Simulation summary

| formula | space group | case | theory | formation energy [eV] |
|---|---|---|---|---|
| B20 AlPt | P2<sub>1</sub>3 | neutral Pt vacancy (V<sub>Pt</sub>), supercell size: 32 atoms, chemical potential limit: Al-rich | MACE-MPA-0 (machine-learned potential) | -0.1 |
| ordered Mg<sub>0.5</sub>Zn<sub>0.5</sub>O | R-3m | neutral Mg vacancy (V<sub>Mg</sub>), 28-atom simulation cell, with respect to the elemental phases | SevenNet-0 (machine-learned potential) | 6.5 |